ZnSc₂Te₄ spinel; r2SCAN+rVV10; CIELAB lightness L* 69; colour parameter a* -1; b* value 11; CIELAB chroma C* 11